Crystal; Space group; Case; Functional; Result
LaPtSi; I41md, No. 109; -; SCAN+rVV10; density of states N(E) averaged over approximately E_F ± 0.2 eV 0.648 states/eV per atom
ZrCu2Zn; Fm-3m; -; rSCAN; "density of states N(E) averaged over approximately E_F ± 0.2 eV 0.323 states/eV per atom; mean Fermi speed 5.838 10⁵ m/s"
Hf2NbSn; P4/mmm; -; SCAN+rVV10; "density of states N(E) averaged over approximately E_F ± 0.2 eV 0.639 states/eV per atom; mean Fermi speed 4.223 10⁵ m/s"
TiPtAl; P63/mmc, No. 194; -; AM05; density of states N(E) averaged over approximately E_F ± 0.2 eV 0.688 states/eV per atom
BePbSn2Te4; P2/m, No. 10; -; r²SCAN; density of states N(E) averaged over approximately E_F ± 0.2 eV 0.082 states/eV per atom
YMoPb; P4/nmm, No. 129; on the lattice of YMoGe; DFT-LDA; density of states N(E) averaged over approximately E_F ± 0.2 eV 0.847 states/eV per atom
MgVGe; P4/nmm; -; HSE; "density of states N(E) averaged over approximately E_F ± 0.2 eV 0.437 states/eV per atom; G_H 59.37 GPa; VRH Young's modulus 148.6 GPa; C11 159.5 GPa; C12 93.73 GPa; C13 44.81 GPa"
Ge2In2Te5; P-3m1; -; rVV10; density of states N(E) averaged over approximately E_F ± 0.2 eV 0.277 states/eV per atom